r²SCAN, with faces that a learned potential relaxed and DFT didn't gives CsTa2O5F in P4_12_12 a 5 nm particle formation energy from slabs optimized with a machine learning potential rather than DFT of -3.020 eV/atom. r²SCAN+rVV10 predicts that Li2Ca2Sn2Te5 in P-3m1 has a net magnetic moment μ of 0.0 Bohr magnetons per atom.